Relaxed structures from a DFT study of an O vacancy near the interface of monoclinic HfO2(001) on amorphous SiO2

They can include metastable forms and reference structures, such as a clean host or a free molecule. Learned potentials proposed many of the starting structures, and made any amorphous part.

A reaction's end (HHf50O177Si39, charge +1), relaxed in r2SCAN:
267
Lattice="11.4649 0 0 0.1224 11.5557 0 0 0 26.6217" pbc="T T T"
O 0.529 4.085 0.043
O 10.48 1.844 0.096
O 2.881 8.648 0.075
O 7.936 8.85 0.119
O 3.439 11.324 0.087
O 1.173 6.739 0.2
O 6.134 4.162 0.303
O 2.776 2.297 0.516
O 9.643 5.302 0.544
O 0.59 9.314 0.509
O 7.446 0.261 0.625
O 5.474 7.012 0.743
Hf 5.675 11.41 0.671
Hf 3.561 6.79 0.924
Hf 9.995 9.025 0.969
Hf 0.771 2.239 1.208
Hf 7.746 4.502 1.234
Hf 9.12 0.796 1.396
Hf 4.714 3.193 1.378
Hf 2.404 10.103 1.532
Hf 0.129 5.595 1.567
Hf 6.827 7.994 1.675
O 1.179 0.313 1.773
O 8.298 2.698 1.808
O 3.607 4.91 1.753
O 5.851 9.735 1.893
O 10.642 7.375 2.02
O 5.468 1.46 2.37
O 10.126 10.698 2.404
O 0.899 3.782 2.534
O 7.755 6.176 2.471
O 3.3 8.367 2.544
O 10.804 1.756 2.731
O 8.612 8.679 2.731
O 6.292 4.035 2.823
O 1.665 6.274 2.819
O 3.849 10.979 2.777
O 3.532 2.854 3.243
O 10.33 5.145 3.244
O 8.137 0.567 3.291
O 1.258 9.745 3.289
O 5.876 7.58 3.495
Hf 0.203 0.003 3.644
Hf 7.122 2.297 3.679
Hf 2.618 4.634 3.673
Hf 9.499 6.995 3.718
Hf 4.83 9.352 3.723
Hf 3.953 1.054 4.027
Hf 10.822 3.373 4.123
Hf 1.753 7.94 4.098
Hf 8.662 10.311 4.096
Hf 6.327 5.693 4.17
O 1.913 0.811 4.41
O 8.838 3.054 4.498
O 4.327 5.379 4.473
O 6.648 10.032 4.456
O 11.253 7.613 4.582
O 5.841 1.304 5.043
O 1.293 3.623 5.084
O 8.224 5.932 5.124
O 3.59 8.215 5.142
O 10.549 10.55 5.051
O 11.112 1.481 5.324
O 6.594 3.768 5.393
O 2.061 6.039 5.408
O 8.969 8.385 5.385
O 4.347 10.675 5.354
O 3.571 1.992 5.948
O 8.272 11.293 5.937
O 10.499 4.383 5.96
O 5.955 6.585 6.059
Hf 1.518 1.866 6.216
Hf 10.889 8.642 6.341
Hf 6.266 10.945 6.295
Hf 8.475 4.055 6.35
Hf 3.931 6.293 6.365
Hf 9.895 0.413 6.707
Hf 5.327 2.719 6.725
Hf 3.106 9.492 6.687
Hf 0.758 5.095 6.793
Hf 7.71 7.344 6.792
O 2.281 11.476 7.028
O 8.987 2.238 7.14
O 4.364 4.493 7.137
O 6.702 9.117 7.102
O 11.335 6.885 7.244
H 3.037 0.268 7.255
O 10.942 10.297 7.622
O 6.228 1.028 7.673
O 1.64 3.374 7.697
O 4.008 7.928 7.737
O 8.578 5.652 7.776
O 0.169 1.258 7.918
O 4.75 10.533 7.929
O 7.017 3.614 8
O 2.455 5.901 8.041
O 9.352 8.203 8.047
O 1.948 9.253 8.41
O 8.854 0.074 8.528
O 4.277 2.398 8.547
O 11.15 4.712 8.63
O 6.67 7.034 8.693
Hf 7.922 1.87 8.914
Hf 5.667 8.802 8.945
Hf 1.062 11.08 8.923
Hf 3.328 4.191 8.983
Hf 10.22 6.52 9.086
Hf 4.743 0.581 9.326
Hf 0.161 2.894 9.368
Hf 7.102 5.202 9.448
Hf 9.363 9.82 9.378
Hf 2.479 7.536 9.454
O 2.709 0.233 9.636
O 7.384 9.538 9.731
O 9.649 2.426 9.87
O 5.094 4.878 9.86
O 0.526 7.083 9.934
O 11.257 10.113 10.208
O 6.615 0.833 10.275
O 2.026 3.154 10.288
O 8.97 5.376 10.411
O 4.419 7.728 10.374
O 0.456 0.968 10.539
O 7.343 3.285 10.543
O 5.141 10.225 10.518
O 2.827 5.591 10.636
O 9.688 7.918 10.734
O 4.323 1.604 11.082
O 2.109 8.853 11.065
O 8.971 10.938 11.155
O 11.263 3.847 11.259
Hf 2.313 1.202 11.525
O 6.711 6.101 11.521
Hf 9.222 3.616 11.605
Hf 4.706 5.906 11.64
Hf 7.06 10.451 11.63
Hf 0.112 8.241 11.723
Hf 6.14 2.191 11.818
Hf 3.855 9.455 11.899
Hf 10.75 11.536 11.856
Hf 1.557 4.584 12.043
O 3.019 11.13 12.331
Hf 8.41 7.014 12.396
O 7.517 8.742 12.374
O 5.005 3.846 12.496
O 1.474 6.888 12.571
O 11.009 9.828 12.712
O 9.643 1.652 12.807
O 2.541 2.879 12.838
O 7.217 0.661 12.895
O 4.013 7.701 12.995
O 0.71 0.661 13.143
O 7.614 3.066 13.061
O 9.364 4.925 13.099
O 5.453 10.502 13.089
O 10.487 7.064 13.172
O 3.285 5.388 13.278
O 4.781 1.585 13.613
Si 3.994 3.087 13.555
Si 2.72 6.883 13.602
Si 8.255 1.699 13.669
O 0.484 4.786 13.66
Si 10.592 5.581 13.955
Si 5.036 0.036 14.258
O 1.607 9.83 14.265
O 8.083 6.92 14.364
Si 0.847 11.3 14.473
O 10.793 11.046 15.039
O 3.862 3.501 15.064
O 2.301 7.41 15.074
O 3.925 11.022 15.087
O 8.207 1.672 15.288
O 6.147 0.235 15.397
Si 1.601 8.804 15.541
O 8.95 9.137 15.509
O 10.412 5.391 15.55
O 1.534 0.425 15.719
Si 8.233 7.684 15.765
O 11.51 8.653 15.929
Si 10.339 9.793 15.985
Si 6.888 1.384 16.248
Si 2.907 11.125 16.324
O 5.993 2.739 16.413
O 6.772 7.863 16.404
Si 4.601 3.587 16.489
O 2.427 9.605 16.697
O 4.779 5.167 16.753
O 9.059 6.944 16.977
Si 10.27 5.881 17.088
O 3.54 2.982 17.533
O 10.212 10.343 17.481
O 3.436 0.33 17.576
O 0.182 6.584 17.565
O 7.195 0.793 17.717
O 4.58 7.716 17.651
Si 6.091 8.324 17.78
Si 4.218 6.151 17.92
O 6.324 9.912 17.86
O 2.641 5.986 18.121
O 10.015 4.724 18.236
Si 3.09 1.698 18.388
O 1.512 1.705 18.699
Si 7.03 11.084 18.725
Si 1.228 6.378 18.775
Si 10.065 10.591 19.059
O 5.01 5.657 19.24
O 6.672 7.702 19.177
O 10.746 0.378 19.439
O 8.47 10.691 19.375
O 1.371 7.731 19.627
O 3.988 1.739 19.712
Si 10.723 4.4 19.695
O 0.67 5.195 19.726
Si 0.386 1.477 19.847
O 10.764 9.379 19.883
O 5.941 11.373 19.881
O 11.02 2.846 19.975
Si 6.165 6.437 20.049
O 7.409 5.466 20.333
Si 0.741 8.931 20.48
O 1.822 10.15 20.454
Si 4.826 0.785 20.702
O 9.819 4.874 20.957
O 1.179 1.022 21.21
O 5.856 1.704 21.529
O 5.478 6.825 21.477
O 3.678 0.004 21.578
Si 8.346 5.018 21.57
Si 2.193 11.258 21.593
O 5.233 4.191 21.976
O 0.546 8.492 22.036
O 7.763 3.596 22.157
Si 6.261 3.002 22.374
Si 5.038 5.697 22.551
O 8.303 6.184 22.724
O 1.701 10.623 23.029
O 3.542 5.821 23.088
Si 0.739 9.336 23.398
O 6.065 2.49 23.912
O 5.989 5.822 23.859
Si 7.382 6.591 24.009
O 10.767 9.8 23.96
O 10.121 0.696 24.324
O 7.107 8.156 24.272
O 11.23 2.985 24.405
O 1.696 4.694 24.352
Si 3.212 5.176 24.543
O 8.269 10.413 24.504
O 3.528 1.429 24.584
O 1.329 8.4 24.583
O 10.689 5.498 24.76
Si 9.8 10.762 24.799
Si 4.805 2.434 24.896
O 4.122 3.887 24.942
Si 0.322 4.361 25.053
Si 11.082 1.613 25.195
O 8.12 6.016 25.346
Si 7.266 9.41 25.297
O 1.118 1.078 25.674
O 3.45 6.228 25.693
O 5.932 10.194 25.724
Si 9.671 6.209 25.785
Si 2.754 1.097 25.971
O 10.129 7.719 26.017
Si 1.379 8.219 26.179
O 5.209 1.827 26.372
O 9.969 10.771 26.423

A reaction's end (HHf50O177Si39, charge +1), relaxed in HSE06:
267
Lattice="11.4649 0 0 0.1224 11.5557 0 0 0 26.6217" pbc="T T T"
O 10.492 1.839 0.107
O 0.524 4.082 0.053
O 2.885 8.65 0.101
O 7.94 8.845 0.12
O 3.445 11.324 0.109
O 1.191 6.739 0.222
O 6.14 4.154 0.312
O 2.781 2.295 0.529
O 9.636 5.306 0.544
O 0.597 9.304 0.539
O 7.458 0.262 0.629
Hf 5.692 11.413 0.661
O 5.484 7.011 0.756
Hf 3.572 6.786 0.919
Hf 9.999 9.022 0.974
Hf 0.779 2.236 1.218
Hf 7.74 4.505 1.247
Hf 9.126 0.804 1.405
Hf 4.713 3.197 1.384
Hf 0.12 5.589 1.573
Hf 2.404 10.106 1.562
Hf 6.821 8.011 1.688
O 1.18 0.307 1.787
O 8.302 2.704 1.812
O 3.603 4.915 1.759
O 5.832 9.74 1.894
O 10.643 7.368 2.03
O 5.465 1.462 2.369
O 10.13 10.703 2.411
O 0.903 3.787 2.541
O 7.747 6.185 2.481
O 3.28 8.348 2.575
O 10.82 1.76 2.739
O 8.62 8.677 2.729
O 6.296 4.04 2.828
O 1.658 6.276 2.835
O 3.843 10.969 2.802
O 3.55 2.869 3.237
O 10.338 5.14 3.248
O 8.148 0.576 3.287
O 1.278 9.75 3.347
O 5.863 7.594 3.499
Hf 0.214 0.015 3.66
Hf 7.142 2.309 3.681
Hf 2.618 4.618 3.688
Hf 9.496 6.977 3.712
Hf 4.825 9.365 3.743
Hf 3.976 1.066 4.032
Hf 1.759 7.897 4.093
Hf 8.672 10.321 4.087
Hf 10.856 3.364 4.156
Hf 6.306 5.7 4.178
O 1.936 0.826 4.397
O 6.661 10.039 4.447
O 8.853 3.055 4.506
O 4.3 5.418 4.484
O 11.238 7.631 4.601
O 5.872 1.331 5.04
O 1.308 3.649 5.107
O 8.203 5.945 5.126
O 10.561 10.539 5.059
O 3.519 8.325 5.196
O 11.151 1.473 5.333
O 6.598 3.795 5.388
O 2.045 6.113 5.423
O 8.939 8.384 5.385
O 4.402 10.736 5.352
O 3.599 2.03 5.916
H 1.308 8.974 5.914
O 8.295 11.3 5.918
O 10.495 4.395 5.958
O 5.929 6.613 6.048
Hf 1.595 1.744 6.277
Hf 8.479 4.059 6.348
Hf 6.308 10.967 6.285
Hf 3.912 6.346 6.389
Hf 10.76 8.623 6.366
Hf 9.912 0.429 6.715
Hf 5.326 2.749 6.722
Hf 0.767 5.068 6.794
Hf 7.671 7.338 6.8
Hf 3.183 9.691 6.789
O 2.088 11.391 6.976
O 8.972 2.236 7.131
O 4.36 4.53 7.134
O 6.705 9.129 7.106
O 11.332 6.888 7.231
O 10.883 10.267 7.631
O 6.205 1.034 7.662
O 1.644 3.352 7.708
O 8.566 5.656 7.77
O 4.012 7.954 7.772
O 0.117 1.274 7.943
O 4.757 10.507 7.923
O 7.021 3.615 7.993
O 2.45 5.909 8.035
O 9.343 8.196 8.018
O 1.952 9.251 8.411
O 8.837 0.079 8.515
O 4.287 2.432 8.537
O 11.155 4.713 8.612
O 6.667 7.029 8.683
Hf 7.916 1.868 8.909
Hf 1.08 11.095 8.865
Hf 3.325 4.202 8.978
Hf 5.675 8.792 8.957
Hf 10.228 6.51 9.074
Hf 4.704 0.602 9.295
Hf 0.159 2.892 9.375
Hf 9.373 9.83 9.373
Hf 7.102 5.195 9.45
Hf 2.485 7.542 9.455
O 2.701 0.245 9.628
O 7.391 9.535 9.73
O 9.64 2.435 9.864
O 5.094 4.888 9.86
O 0.527 7.086 9.924
O 11.258 10.134 10.19
O 6.589 0.844 10.256
O 2.023 3.176 10.297
O 8.97 5.372 10.392
O 4.428 7.733 10.387
O 0.466 0.988 10.538
O 7.341 3.288 10.533
O 5.139 10.228 10.505
O 2.834 5.602 10.629
O 9.695 7.917 10.712
O 4.313 1.615 11.057
O 2.114 8.84 11.064
O 8.971 10.948 11.135
O 11.256 3.859 11.249
Hf 2.314 1.208 11.52
O 6.716 6.108 11.513
Hf 9.221 3.618 11.595
Hf 4.709 5.915 11.634
Hf 7.061 10.459 11.612
Hf 0.114 8.243 11.708
Hf 6.128 2.196 11.803
Hf 10.759 11.535 11.835
Hf 3.857 9.459 11.894
Hf 1.554 4.591 12.034
O 3.011 11.129 12.312
Hf 8.406 7.026 12.402
O 7.519 8.754 12.369
O 5.003 3.853 12.487
O 1.468 6.881 12.566
O 11.014 9.831 12.694
O 9.634 1.649 12.793
O 2.54 2.885 12.838
O 7.207 0.668 12.877
O 7.613 3.065 13.04
O 4.006 7.697 12.986
O 0.695 0.647 13.146
O 9.348 4.938 13.086
O 5.448 10.511 13.077
O 10.481 7.063 13.162
O 3.281 5.385 13.266
Si 3.992 3.102 13.545
O 4.779 1.597 13.587
O 0.47 4.783 13.644
Si 2.717 6.879 13.591
Si 8.248 1.7 13.651
Si 10.582 5.579 13.941
Si 5.032 0.052 14.236
O 1.602 9.819 14.261
O 8.076 6.925 14.367
Si 0.827 11.278 14.468
O 10.784 11.012 15.048
O 3.886 3.507 15.056
O 2.307 7.406 15.062
O 3.914 11.06 15.064
O 8.197 1.676 15.269
O 6.137 0.252 15.379
O 10.41 5.377 15.535
Si 1.617 8.799 15.535
O 8.97 9.099 15.553
O 1.509 0.404 15.715
Si 8.232 7.656 15.782
O 11.537 8.644 15.953
Si 10.355 9.768 16.011
Si 6.887 1.386 16.237
Si 2.899 11.128 16.304
O 5.997 2.74 16.425
O 6.774 7.853 16.42
Si 4.604 3.583 16.491
O 2.46 9.599 16.673
O 4.769 5.159 16.77
O 9.038 6.881 16.981
Si 10.263 5.837 17.079
O 3.536 2.968 17.519
O 10.238 10.317 17.505
O 3.414 0.327 17.563
O 0.164 6.55 17.566
O 7.199 0.777 17.695
O 4.581 7.707 17.658
Si 6.088 8.314 17.79
Si 4.207 6.148 17.93
O 6.325 9.899 17.874
O 2.629 5.994 18.131
O 10.022 4.673 18.221
Si 3.081 1.692 18.378
O 1.509 1.708 18.703
Si 7.036 11.081 18.717
Si 1.207 6.361 18.778
Si 10.069 10.586 19.074
O 6.664 7.691 19.185
O 4.99 5.656 19.252
O 10.749 0.373 19.442
O 8.473 10.696 19.37
O 1.327 7.712 19.634
O 3.983 1.724 19.698
Si 10.717 4.374 19.69
O 0.659 5.175 19.725
Si 0.391 1.465 19.853
O 10.752 9.386 19.926
O 5.955 11.384 19.874
O 11.024 2.829 19.997
Si 6.151 6.431 20.052
O 7.388 5.451 20.331
Si 0.729 8.914 20.501
O 1.824 10.117 20.464
Si 4.824 0.78 20.69
O 9.8 4.857 20.935
O 1.188 0.994 21.205
O 5.838 1.707 21.525
O 5.469 6.823 21.48
Si 8.334 5.005 21.558
Si 2.202 11.233 21.588
O 3.806 11.542 21.56
O 5.233 4.193 21.988
O 0.552 8.475 22.057
O 7.755 3.586 22.153
Si 6.253 2.996 22.373
Si 5.037 5.699 22.556
O 8.299 6.175 22.706
O 1.718 10.606 23.028
O 3.542 5.814 23.093
Si 0.752 9.33 23.41
O 6.056 2.478 23.908
O 5.992 5.84 23.856
Si 7.391 6.596 23.993
O 10.782 9.804 23.963
O 10.136 0.694 24.338
O 7.127 8.161 24.263
O 11.239 2.98 24.417
O 1.702 4.687 24.366
Si 3.216 5.17 24.546
O 8.286 10.408 24.506
O 3.526 1.424 24.597
O 1.337 8.413 24.61
O 10.7 5.494 24.771
Si 9.814 10.759 24.804
Si 4.802 2.429 24.897
O 4.125 3.882 24.942
Si 0.328 4.355 25.063
Si 11.093 1.611 25.208
O 8.136 6.021 25.323
Si 7.281 9.407 25.295
O 1.128 1.085 25.697
O 3.456 6.222 25.693
O 5.95 10.193 25.719
Si 9.676 6.208 25.784
Si 2.765 1.095 25.989
O 10.142 7.71 26.032
Si 1.387 8.219 26.202
O 5.204 1.825 26.372
O 9.979 10.761 26.426

A reaction's end (HHf50O177Si39, charge +1), relaxed in HSE06:
267
Lattice="11.4649 0 0 0.1224 11.5557 0 0 0 26.6217" pbc="T T T"
O 10.504 1.843 0.103
O 0.532 4.099 0.054
O 2.894 8.673 0.073
O 7.938 8.843 0.106
O 3.448 11.347 0.085
O 1.205 6.76 0.249
O 6.163 4.166 0.311
O 2.785 2.311 0.504
O 9.641 5.315 0.535
O 7.477 0.255 0.609
O 0.618 9.314 0.599
Hf 5.716 11.425 0.653
O 5.447 7.036 0.757
Hf 3.538 6.788 0.947
Hf 9.986 9.03 0.979
Hf 0.793 2.256 1.206
Hf 7.758 4.506 1.253
Hf 9.131 0.811 1.398
Hf 4.737 3.202 1.382
Hf 2.438 10.152 1.488
Hf 0.124 5.601 1.588
Hf 6.81 8.008 1.673
O 1.165 0.328 1.794
O 8.3 2.693 1.803
O 3.627 4.908 1.763
O 5.825 9.749 1.884
O 10.637 7.381 2.022
O 5.472 1.449 2.361
O 10.166 10.713 2.416
O 0.901 3.782 2.544
O 7.749 6.194 2.471
O 3.224 8.384 2.572
O 10.785 1.811 2.722
O 8.613 8.699 2.716
O 6.306 4.029 2.828
O 1.674 6.236 2.84
O 3.817 10.966 2.806
O 3.537 2.841 3.213
O 10.338 5.165 3.249
O 8.163 0.568 3.284
O 5.862 7.586 3.483
O 1.393 9.876 3.485
Hf 0.093 0.148 3.673
Hf 7.147 2.3 3.689
Hf 2.633 4.593 3.693
Hf 9.496 7.012 3.723
Hf 4.833 9.351 3.743
Hf 3.975 1.06 4.038
H 2.068 10.337 4.021
Hf 8.655 10.31 4.122
Hf 10.85 3.412 4.17
Hf 6.318 5.699 4.184
Hf 1.81 7.815 4.203
O 1.912 0.776 4.406
O 8.852 3.066 4.5
O 4.318 5.395 4.486
O 6.646 10.028 4.457
O 11.27 7.655 4.553
O 5.857 1.321 5.031
O 1.308 3.644 5.109
O 8.22 5.953 5.119
O 10.547 10.598 5.05
O 3.613 8.266 5.182
O 11.132 1.506 5.322
O 4.358 10.713 5.341
O 6.603 3.783 5.387
O 2.077 6.075 5.421
O 8.993 8.395 5.373
O 3.586 2.037 5.898
O 8.264 11.297 5.93
O 10.494 4.403 5.964
O 5.959 6.598 6.053
Hf 1.59 1.728 6.291
Hf 6.26 10.947 6.307
Hf 8.473 4.059 6.357
Hf 3.949 6.334 6.405
Hf 10.916 8.624 6.355
Hf 9.885 0.42 6.728
Hf 5.323 2.74 6.725
Hf 0.776 5.051 6.817
Hf 7.721 7.352 6.804
Hf 3.063 9.615 6.753
O 2.102 11.402 7.003
O 8.963 2.239 7.131
O 4.372 4.518 7.147
O 6.719 9.118 7.099
O 11.333 6.862 7.227
O 10.877 10.276 7.628
O 6.202 1.036 7.655
O 1.647 3.332 7.715
O 8.572 5.646 7.771
O 3.988 7.943 7.776
O 0.102 1.275 7.937
O 4.782 10.501 7.927
O 7.013 3.615 7.993
O 2.452 5.885 8.041
O 9.355 8.177 8.047
O 1.925 9.243 8.435
O 8.826 0.075 8.517
O 4.275 2.413 8.53
O 11.157 4.699 8.614
O 6.667 7.026 8.673
Hf 7.903 1.866 8.912
Hf 5.665 8.795 8.945
Hf 1.071 11.097 8.87
Hf 3.326 4.185 8.99
Hf 10.224 6.505 9.082
Hf 4.696 0.578 9.289
Hf 0.152 2.882 9.384
Hf 7.095 5.2 9.45
Hf 9.367 9.816 9.369
Hf 2.482 7.528 9.462
O 2.695 0.232 9.643
O 7.385 9.527 9.73
O 9.632 2.429 9.865
O 5.091 4.879 9.864
O 0.524 7.073 9.93
O 11.25 10.127 10.193
O 6.582 0.836 10.251
O 2.018 3.168 10.304
O 8.964 5.365 10.392
O 4.425 7.725 10.386
O 0.459 0.981 10.538
O 7.334 3.281 10.532
O 5.134 10.218 10.51
O 2.831 5.593 10.636
O 9.693 7.906 10.729
O 4.307 1.606 11.058
O 2.111 8.826 11.073
O 8.965 10.939 11.137
O 11.25 3.853 11.252
Hf 2.312 1.197 11.525
O 6.713 6.104 11.512
Hf 9.212 3.611 11.596
Hf 4.706 5.91 11.637
Hf 7.056 10.448 11.611
Hf 0.111 8.234 11.715
Hf 6.12 2.188 11.799
Hf 10.751 11.524 11.835
Hf 3.853 9.451 11.898
Hf 1.549 4.582 12.04
O 3.009 11.12 12.323
Hf 8.404 7.021 12.404
O 7.513 8.746 12.373
O 4.999 3.846 12.487
O 1.464 6.868 12.573
O 11.011 9.823 12.699
O 9.628 1.642 12.791
O 2.536 2.877 12.844
O 7.2 0.661 12.875
O 7.607 3.058 13.038
O 4.005 7.686 12.988
O 0.689 0.639 13.146
O 9.342 4.933 13.086
O 5.446 10.502 13.081
O 10.479 7.057 13.172
O 3.278 5.375 13.272
Si 3.989 3.096 13.547
O 4.775 1.59 13.591
Si 8.242 1.694 13.648
O 0.463 4.77 13.649
Si 2.715 6.87 13.595
Si 10.577 5.571 13.943
Si 5.03 0.045 14.238
O 1.6 9.813 14.263
O 8.072 6.92 14.371
Si 0.824 11.272 14.467
O 3.89 3.505 15.058
O 2.308 7.4 15.066
O 10.783 11.005 15.053
O 3.915 11.051 15.069
O 8.194 1.671 15.267
O 6.135 0.246 15.381
O 10.404 5.369 15.538
Si 1.615 8.793 15.537
O 8.969 9.094 15.56
O 1.509 0.4 15.714
Si 8.229 7.651 15.784
O 11.536 8.635 15.954
Si 10.355 9.76 16.013
Si 6.887 1.381 16.236
Si 2.896 11.122 16.304
O 5.997 2.734 16.431
O 6.771 7.854 16.421
Si 4.604 3.578 16.494
O 2.454 9.594 16.677
O 4.773 5.153 16.779
O 9.03 6.873 16.985
Si 10.257 5.831 17.08
O 3.533 2.964 17.519
O 10.244 10.308 17.51
O 3.409 0.321 17.566
O 0.155 6.547 17.571
O 7.204 0.773 17.696
O 4.576 7.705 17.656
Si 6.082 8.316 17.789
Si 4.203 6.147 17.93
O 6.316 9.901 17.876
O 2.625 5.992 18.124
O 10.021 4.663 18.219
Si 3.077 1.688 18.377
O 1.504 1.704 18.703
Si 7.036 11.079 18.717
Si 1.204 6.356 18.776
Si 10.068 10.578 19.077
O 6.657 7.696 19.185
O 4.978 5.663 19.26
O 10.746 0.367 19.448
O 8.472 10.686 19.37
O 1.326 7.703 19.638
O 3.978 1.721 19.698
Si 10.718 4.367 19.685
O 0.662 5.164 19.72
Si 0.388 1.46 19.853
O 10.752 9.381 19.934
O 5.96 11.389 19.878
O 11.021 2.823 20.002
Si 6.146 6.435 20.052
O 7.384 5.454 20.322
Si 0.73 8.906 20.503
O 1.825 10.11 20.466
Si 4.823 0.781 20.69
O 9.802 4.861 20.927
O 1.188 0.99 21.205
O 5.83 1.714 21.527
Si 8.335 5.011 21.545
O 5.474 6.829 21.485
Si 2.203 11.229 21.586
O 3.806 11.539 21.561
O 5.232 4.2 21.997
O 7.756 3.592 22.141
O 0.558 8.469 22.062
Si 6.257 3.004 22.368
Si 5.044 5.707 22.565
O 8.306 6.184 22.69
O 1.719 10.606 23.03
O 3.553 5.833 23.113
Si 0.744 9.336 23.408
O 6.078 2.487 23.906
O 6.008 5.847 23.859
O 10.768 9.818 23.938
Si 7.404 6.611 23.978
O 7.131 8.176 24.242
O 10.132 0.706 24.336
O 11.229 2.999 24.419
O 1.718 4.67 24.366
O 8.282 10.426 24.507
O 3.545 1.442 24.58
Si 3.226 5.176 24.559
O 1.306 8.434 24.63
O 10.727 5.521 24.77
Si 9.812 10.769 24.797
Si 4.823 2.442 24.892
O 4.149 3.895 24.949
Si 0.337 4.368 25.062
Si 11.093 1.623 25.199
O 8.158 6.052 25.308
Si 7.28 9.414 25.283
O 1.135 1.094 25.669
O 3.44 6.217 25.718
O 5.95 10.2 25.711
Si 9.693 6.227 25.782
Si 2.768 1.122 25.961
O 10.168 7.728 26.035
Si 1.382 8.236 26.218
O 5.218 1.832 26.366
O 9.995 10.758 26.418
